Simulation summary

According to r²SCAN, Sr4Ag (Fdd2) has a net moment of 0.01 μB/atom. At the r2SCAN+rVV10 level, monoclinic Na₃TlCe₂Se₆ (C2/m) shows an electrons per atom (filled shells, Ce 4f) of 1.1 and a band centre from the Fermi level (filled shells, Ce 4f) of -0.45 eV. At the r²SCAN level, tetragonal V₇Ir (I4/mmm) shows a field gradient Vzz (Ir) of 5.55 ×10²¹ V/m², a field gradient's asymmetry (Ir) of 0.00, a quadrupole coupling size (Ir) of 110 MHz and a highest NQR line (Ir) of 54.8 MHz. At the revTPSS level, IrSb3 (Im-3) shows a lattice constant a of 9.279 Å. Experiment gives it a = 9.251 Å (skutterudite). At the r2SCAN + SOC level, tetragonal Ti₂CoNiIr₂Ga₂ (P-4m2) shows a magnetic anisotropy constant of -0.44 MJ/m³ and a magnetic anisotropy energy of -0.30 meV per magnetic atom. At the r2SCAN+rVV10 level, orthorhombic BaAu₂SiS₄ (I222) shows a field gradient Vzz (Au) of -44.3 ×10²¹ V/m² and a field gradient's asymmetry (Au) of 0.01. At the r²SCAN level, orthorhombic Cu₂AuSn (Ama2) shows a field gradient Vzz (Au) of 7.34 ×10²¹ V/m², a field gradient's asymmetry (Au) of 0.33, a quadrupole coupling size (Au) of 97.1 MHz and a highest NQR line (Au) of 49.4 MHz. According to r²SCAN, the 197Au Mössbauer spectrum of LaAuGa3 (I4mm) has a quadrupole splitting (Au) of -0.38 mm/s, a field gradient Vzz (Au) of -3.56 ×10²¹ V/m² and a field gradient's asymmetry (Au) of 0.00. At the r2SCAN+rVV10 level, the Ca(111)/Y-terminated YB₂(0001) interface shows a work of adhesion (at most twice the metal's surface energy) of 1.26 J/m² and a spacing of 3.35 Å. At the G0W0 and the Wannier-Mott model, for the lowest exciton, which may be dark or indirect level, CuAlTe2 (I-42d) (on the r2SCAN+rVV10 structure) (remark: with the binding by the Wannier–Mott model) shows a calculated optical gap of 2.37 eV. Experimentally, it has a band gap of 2.06 eV (chalcopyrite, 300 K). At the r²SCAN level, trigonal K₃Na₂BiF₉ (P-3m1) shows an energy above hull of 82 meV/atom, a cohesive energy of 3.70 eV/atom, a density of 3.54 g/cm³ and a formation energy with spin-orbit coupling of -2.674 eV/atom. At the r2SCAN with HSE06 band edges level, CuTe on 4H-SiC(000-1) (remark: this method failed its lab check) shows an electron barrier of 1.89 eV and a hole barrier of 1.25 eV. According to HSE06, interstitial H in half-Heusler DyNiBi (remark: 4f levels left out) has a transition level above valence band (+1/-1) of 0.13 eV and a transition level below conduction band (+1/-1) of 0.18 eV. According to r²SCAN, trigonal AlSiCN (P3m1) (remark: signs depend on the cell's orientation) has a Pockels coefficient (r13) of 0.27 pm/V and a Pockels coefficient (r51) of 0.09 pm/V. According to r2SCAN+rVV10 and r2SCAN, monoclinic HgC₄N₂H₄Cl₂ (C2/m) has a hole polaron mass of 5.1 m_e. At the r2SCAN shifted to the HSE06 gap level, monoclinic BaMoN₃ (C2/m) shows a direct absorption at 589 nm of 24 per μm. At the r2SCAN + SOC level, orthorhombic TiV₅Fe₆ (Cmmm) shows an orbital moments (spins along a, Ti) of -0.023 μB and an orbital moments (spins along c, Ti) of -0.023 μB. According to r²SCAN, monoclinic La₃Ir₂O (C2/c) has a field gradient Vzz (Ir) of -33.2 ×10²¹ V/m², a field gradient's asymmetry (Ir) of 0.26, a quadrupole coupling size (Ir) of 655 MHz and a highest NQR line (Ir) of 331 MHz. At the r2SCAN with hybrid band edges level, amorphous Ca0.9Zn0.1O1 on Si (remark: a learned potential made the glass; this method failed its lab check) shows an electron barrier of 1.169 eV. At the r²SCAN level, a neutral Nb-site vacancy in tetragonal Nb₅Ru₄Si₄ (I4/m) (Wyckoff position 2a at (0, 0, 0), Nb-rich limit) (remark: ends as Ru on Nb's site, 4.6 Å from a vacancy of Ru) shows a change of net moment of 0.0 μB. According to HSE06 + SOC, half-Heusler TiPtSn has a undoped conductivity over relaxation time (600 K) of 7.7e-05 ×10¹⁸ per Ω m s and a undoped conductivity over relaxation time (900 K) of 0.0078 ×10¹⁸ per Ω m s. At the r2SCAN+rVV10 shifted to the HSE06 gap level, orthorhombic ZnInF₃ (Cmcm) shows a refractive index at long wavelengths of 4.40 and a refractive index at 589 nm of 1.30. According to r²SCAN, the 193Ir nuclear gamma resonance (NGR) spectrum of monoclinic Li₄TiIrO₆ (C2) has a quadrupole splitting (Ir) of -3.78 mm/s, a field gradient Vzz (Ir) of -24.4 ×10²¹ V/m² and a field gradient's asymmetry (Ir) of 0.18. At the r²SCAN level, cubic Sc₄IrAg (F-43m) shows an electrons outside the atoms per formula unit of 0.18. At the r2SCAN+rVV10 level, Na3OsBr8 (C222) shows a field gradient Vzz (Os) of -1.84 ×10²¹ V/m², a field gradient's asymmetry (Os) of 0.66, a quadrupole coupling size (Os) of 38.2 MHz and a highest NQR line (Os) of 20.5 MHz. At the r²SCAN level, monoclinic La₂Pt₆Ge (C2/m) shows a field gradient Vzz (La) of 2.13 ×10²¹ V/m², a field gradient's asymmetry (La) of 0.62, a quadrupole coupling size (La) of 10.6 MHz and a highest NQR line (La) of 2.18 MHz. According to r²SCAN, rhombohedral AlTa₃(PO₄)₆ (R3) (300 K) has a frequency below which heat is carried (50%) of 53 cm-1 and a frequency below which heat is carried (90%) of 195 cm-1. According to HSE06 + SOC, hexagonal Hf₂N₂Se (P6₃/mmc) has a undoped Seebeck coefficient (a, 600 K) of -290 μV/K and a undoped Seebeck coefficient (a, 900 K) of -220 μV/K. According to r2SCAN+U, rhombohedral RbHg₂UI₆ (R-3) has a field gradient Vzz (Hg) of 2.61 ×10²¹ V/m² and a field gradient's asymmetry (Hg) of 0.00. At the r²SCAN level, tetragonal RhAu₂Zn₅ (I4/mmm) shows a field gradient Vzz (Au) of 8.29 ×10²¹ V/m², a field gradient's asymmetry (Au) of 0.00, a quadrupole coupling size (Au) of 110 MHz and a highest NQR line (Au) of 54.8 MHz. According to r2SCAN + SOC, tetragonal Co₂MnGe (P4/mmm) has an orbital moments (spins along c, Co) of 0.022 μB, an orbital moments (spins along c, Mn) of 0.016 μB, an orbital moments (spins along a, Co) of 0.024 μB and an orbital moments (spins along a, Mn) of 0.017 μB. At the r2SCAN+rVV10 shifted to the HSE06 gap level, Ba2CdUS5 (Cmc21) shows an efficiency of an ideal solar cell 0.5 μm thick by direct absorption of 13.4 %.